First-principles data

compound	symmetry	case	theory	remark	isotropic ¹⁷⁷Hf hyperfine coupling a [MHz]	axial ¹⁷⁷Hf hyperfine coupling b (A∥ = a + 2b) [MHz]
baddeleyite-type hafnium dioxide	-	silver at the hafnium position, charge 0, spin 1/2, about C1 symmetry, nucleus: Hf with 7 O at 2.04 to 2.26 Å, 2.1 Å from the atom with the most spin	HSE06	the isotropic part lacks core polarization	-19.6	-0.83
α-quartz germanium oxide	P3₁21, trigonal	nitrogen at the oxygen position paired with hafnium at the germanium position, charge +1, spin 1, about C1 symmetry, nucleus: Hf with 4 O at 1.90 to 2.27 Å and 1 N at 2.35 Å, part of the defect, 2.35 Å from the atom with the most spin	r2SCAN on HSE06 geometries	the isotropic part lacks core polarization	-17.4	-0.44
HfZrO4	Pc	Si on Hf's site next to interstitial O, polar orthorhombic phase, Hf and Zr in alternate (001) planes, charge -1, spin 1/2, about C1 symmetry, nucleus: Hf with 7 O at 2.04 to 2.22 Å, 3.42 Å from the atom with the most spin	r2SCAN on HSE06 geometries	this charge is never the stable one; the isotropic part lacks core polarization	-10.4	1.19